Calculated properties

Within HSE06+rVV10 on r2SCAN+rVV10 geometries, single Re atom on freestanding GaS monolayer with one S vacancy in the top S layer (remark: the same calculation in r2SCAN+rVV10 missed its lab check) is found to have an Eb at the lowest-energy site, relative to the free atom (positive = bound) of 6.40 eV and a relative energy of the deepest site (zero: adatom on pristine sheet) of -6.32 eV. Within r²SCAN, S on O's site in α-quartz SiO2 [P3221] (charge +1, C1 symmetry) is found to have a mean separation of the defect's sulfur atom from 2 neighbouring silicon atoms of 2.172 angstrom and a net integrated spin magnetization of 1 μ_B. Within r2SCAN+rVV10, a Ru atom (bonded to 6 C, and to 4 W of the surface) of intact adsorbed Ru(EtCp)2 on pristine tungsten (110) substrate (θ = 0.88 nm⁻²) (remark: partly dissociated, with a bond stretched by over 18%) is found to have a distance from Ru to its nearest bonded C neighbour of 2.24 angstrom, a largest bond length d(Ru–C) of 2.34 angstrom, a closest Ru–W contact distance to the surface of 2.52 angstrom, a largest Ru(adsorbate)–W(surface) bond distance of 3.04 angstrom and a vertical distance above the highest heavy atom of the adsorbate-free surface of 2.1 angstrom. Within r2SCAN+rVV10, the band of the antisymmetric Pt-C stretch of CH3 bonded to Pt (mixed with the skeletal bend at CH bonded to two C and Pt; 3 modes per cell) at the reacting site after the step Pt(MeCp)Me3 → C9H15Pt* + H* (Pt(MeCp)Me3 dissociates at a C-H bond of the ring's methyl) on Ru(0001), with a quarter layer of O in hcp hollows (2×2) (1.0 nm² per periodic cell) (remark: such values missed their lab check in r2SCAN+rVV10; the product may have lower forms) is found to have a harmonic wave number of the lowest-energy mode in the band of 549 1/cm and a max. harmonic freq. in the band of 573 1/cm. Within r²SCAN, Ru substituting for Si at the (113) twin boundary in C54 TiSi2 (substituting on the most compressed Si site, one solute atom per 0.72 nm², with a the shortest axis and c the longest) (remark: not checked against measurements) is found to have a solute segregation energy, referenced to a substitutional site in bulk TiSi2 (negative values favour segregation) of -1.01 eV. Within r2SCAN+rVV10 on rescaled r2SCAN geometries, boron trapped by the vanadium vacancy in vanadium carbide (VC) [Fm-3m] (B coordinated to 4 C, host C in off-lattice positions) (remark: not checked against measurements; run without spin, though r2SCAN would give the crystal moments; the lone vacancy reconstructs, with host C displaced off the lattice sites) is found to have a binding energy of interstitial boron to the vacancy excluding ZPE (positive for attraction) of 2.74 eV and an Eb(B–vacancy) for interstitial B (positive = bound, incl. r²SCAN ZPE) of 2.76 eV. The reaction O-H* + Si3H8 → O-SiH2(SiH3)* + SiH4 (first ligand exchange) on hydroxylated HfO2(-111) of the monoclinic phase, with 2.3 terminal and 2.3 bridging OH groups per nm² (A_cell = 1.31 nm²) was studied in transition-state theory on rev-vdW-DF2//r2SCAN+rVV10 (remark: r2SCAN+rVV10 missed its lab check on barriers), where its log10 of the pseudo-first-order rate constant (s⁻¹) for reaction of a free site with the gas at 1 Torr and 100 °C equals -2.5, its log10 of the pseudo-first-order rate constant (s⁻¹) for reaction of a free site with the gas at 1 Torr and 200 °C equals -2.0, its log10 of the pseudo-first-order rate constant (s⁻¹) for reaction of a free site with the gas at 1 Torr and 300 °C equals -1.7, its log10 of the pseudo-first-order rate constant (s⁻¹) for reaction of a free site with the gas at 1 Torr and 400 °C equals -1.4, its log_10 k(100 °C) for barrier crossing by the adsorbed reactant (k in s⁻¹) equals 1.0 and its log_10 k(200 °C) for barrier crossing by the adsorbed reactant (k in s⁻¹) equals 3.4. Within binary-encounter-Bethe (BEB) theory on G0W0 levels//ωB97X-D3(BJ), gaseous Al(iPr)Cl (name: chloro(isopropyl)aluminium) (remark: not checked against measurements) is found to have a Maxwellian EII rate coefficient at kT_e = 2 eV of 6.1e-16 m³/s, a Maxwellian EII rate coefficient at kT_e = 3 eV of 4.3e-15 m³/s, a Maxwellian EII rate coefficient at kT_e = 5 eV of 2.5e-14 m³/s and a Maxwellian EII rate coefficient at kT_e = 10 eV of 1.2e-13 m³/s. Within r²SCAN, barium fluoride (BaF2) [Fm-3m] (fluorite phase, (001)[100] shear deformation with the remaining strain components free to relax) (remark: past the first instability in r2SCAN) is found to have a minimum eigenvalue of the acoustic tensor at 31.5% shear strain of 1.4 GPa and a minimum eigenvalue of the acoustic tensor at 35% shear strain of -5.3 GPa. Within HSE06 on r2SCAN+rVV10 geometries, polar orthorhombic (Pca21) Hf0.5Zr0.5O2 with Sc on 12.5% of the cation sites and compensating vacancies on 3.12% of the O sites ((001) film at 0% biaxial strain, one quasi-random Hf14Zr14Sc4O62 cell, lowest unconstrained path found for polarization reversal in 32 formula units) is found to have a calculated bandgap (at the transition state) of 5.43 eV. Within r2SCAN+rVV10 on rescaled rev-vdW-DF2 geometries, substitutional S on one Al site 2.9 Å below the Al-terminated NiAl(100) surface (remark: the same calculation in rev-vdW-DF2 missed its lab check on pure metals; the clean slab may be magnetic; run without spin, though it may be magnetic) is found to have an energy to replace one aluminum atom with sulfur, using gaseous H2S minus H2 as the source and solid aluminum as the sink of 2.35 eV. Within r²SCAN, Co substituting for Al at the coincidence interface of RuAl(110) with Si-terminated 3C-SiC(111) (substituting on the most compressed Al site, one solute atom per 1.64 nm², matched at 13:20 surface cells, rotated by 16.1°, SiC strained by 0.8% and -1.3%) (remark: not checked against measurements; an idealized interface, with no sites tried inside the SiC) is found to have a solute segregation energy, referenced to a substitutional site in bulk RuAl (negative values favour segregation) of -0.01 eV. Within optB88-vdW//rev-vdW-DF2, the reaction RhCl3* → RhCl2* + Cl* on Si-terminated MnP-type RhSi(011) (axes b < a < c) precovered with 7.6 Cl per nm² (slab cell with a surface area of 1.58 nm²) (remark: the same calculation in rev-vdW-DF2 missed its lab check on clean surfaces' barriers; the layer rearranges into a higher form than its reference, and a lower one may exist; an adsorbed state may be short-lived) is found to have a reaction barrier measured from the adsorbed reactant of 0.19 eV. An O atom (bonded to 2 In and 2 Zn; 2.87 Å from the defect) at an O vacancy with one H 3.5 Å away (charge -1; as H on metal; the missing O was bonded to 3 In and 1 Zn; the metals nearest to the vacant site are In at 1.9 Å, In at 2.2 Å, In at 2.2 Å, In at 2.4 Å and Zn at 2.9 Å) in amorphous indium gallium zinc oxide with an atomic ratio of In:Ga:Zn = 4:2:3 was studied in r²SCAN (remark: such values missed their lab check; a learned potential made the glass; it may ionize in a larger cell; metals trap two of the electrons, and in HSE06 such forms are almost never as stable as charge +1; the sign means little, as η is near 1), where its nuclear quadrupole coupling constant C_Q of ¹⁷O equals -2.42 MHz and its electric field gradient asymmetry parameter equals 0.91. Within DD-PBE0 on HSE06 geometries, the Li_Mg-N_O associate in magnesium oxide (MgO) (charge +1, spin 1/2, about C1 symmetry, nucleus: O with 6 Mg at 2.09 to 2.16 Å, 2.77 Å from the atom with the most spin) (remark: this charge is never the stable one) is found to have an isotropic hyperfine interaction with the oxygen-17 nucleus of -2.27 MHz, an axial component of the ¹⁷O hyperfine tensor, (A∥ − A_iso)/2 of -3.24 MHz and an atomic spin population (Voronoi partitioning) of 0.016 electrons. the F-43m phase of BAs with Si-for-As substitution at 6.25% of the As positions (doping level 2.3×10²¹ cm⁻³) (without spin-orbit coupling, periodic arrangement of neutral dopant atoms, undoped bulk r2SCAN cell dimensions) was studied in HSE06 on r2SCAN geometries (remark: not checked against measurements), where its impurity scattering potential for holes (rms matrix element times cell volume) at q = 0.93 Å⁻¹ and 0.52 eV from the valence band edge equals 62 eV Å³. Ru_Ti in rutile titanium dioxide [P42/mnm] (charge +1, spin 3/2, about D2h symmetry, nucleus: O with 3 Ti at 1.95 to 1.97 Å, 3.55 Å from the atom with the most spin, mean of 4 alike) was studied in r2SCAN on HSE06 geometries, where its oxygen-17 quadrupole coupling constant (QCC) equals 1.38 MHz and its atomic spin population (Voronoi partitioning) equals 0.006 electrons. Within r2SCAN on HSE06 geometries, Mn_B in c-boron nitride (charge -1, spin 5/2, about Td symmetry, nucleus: B with 4 N at 1.56 to 1.57 Å, 4.44 Å from the atom with the most spin, mean of 12 alike) is found to have a ¹¹B quadrupolar coupling constant CQ of 0.08 MHz and an atomic spin population (Voronoi partitioning) of 0.000 electrons. Within r²SCAN, substitutional P on the As site at the Ga-core 90° Shockley partial in gallium arsenide (GaAs) [F-43m] (Burgers vector 1/6⟨112⟩, line along ⟨110⟩, glide plane (111), core structure: glide set, with the double-period reconstruction, one defect per 16.0 Å of line) (remark: this method missed its lab check in Si) is found to have a defect–dislocation binding energy at EF = EV + 0.21 eV, positive for attraction of 0.14 eV and a defect–dislocation binding energy at EF = EV + 0.82 eV, positive for attraction of 0.10 eV. the gas-phase reaction MoH2Cp2 + Si(OH)(CH3)(OSiH3)2 → MoH(OSi(CH3)(OSiH3)2)Cp2 + H2 (second reactant: a molecular model of a silanol beside a methyl; surface modeled: a low-k organosilicate) was studied in r2SCAN-D4//ωB97X-D3(BJ) (remark: not checked against measurements), where its ΔH‡(298 K) relative to separated reactants on the singlet surface equals 153.4 kJ mol⁻¹. Within B3LYP-D4/C-PCM with 12 explicit outer waters, aqueous [Ti(C2H3O2)(H2O)5]²⁺ (pentagonal bipyramidal, doublet, ligand bound by 2 carboxyl O; ligand, in any protonation state: acetate) is found to have an average distance from titanium to the coordinated carboxyl oxygen of 2.198 angstrom, an average titanium–water bond length of 2.109 angstrom, a total number of HBs donated to the outer solvating waters of 10 and a number of H-bonds accepted by the solute from the outer waters of 4. SH-decorated Si dangling bond with three Si back-bonds near the Si2N2O/Si(001) interface (1.0 angstroms inside the silicon from interface 2) was studied in HSE06 (remark: one site in one model; the site was built around H, so may be tight; a lower structure may be missing; its depth differs with its charge; not checked against measurements), where its energy released on binding a free SH radical (positive if bound), charge 0 throughout equals 1.58 eV, its binding energy (bound if positive) w.r.t. the free SH radical, p-type limit with EF at the VBM of Si equals 1.58 eV, its binding energy (positive if bound) relative to a free SH radical, Fermi level at mid-gap of Si equals 1.58 eV and its energy released on binding a free SH radical, Fermi level at the conduction band minimum of Si equals 1.38 eV. Within rev-vdW-DF2, an ordered monolayer of the thiol C12H23F3S (R-SH → RS* + ½ H2, R = 12,12,12-trifluorododecyl) on pristine (110) facet of Ta (grafting density 3.72 molecules/nm², 2 per simulation cell) (remark: this kind of calculation missed its lab check; such tilts were far too large) is found to have an average inclination of the tails to the substrate normal of 47 degrees. Within HSE06, a •N≡Ga3 dangling bond with an added F, near the interface of HfO2 on GaN(0001) (depth 1.2 Å in the GaN, N-polar (000-1) face against HfO2, interface 2) (remark: one site in one model; the passivant doesn't stay bonded at the defect; the defect moves or rebonds away from this site; this method missed its lab check) is found to have an A_iso(14N) of the atom with the highest spin population, q = -1 of 36.2 MHz.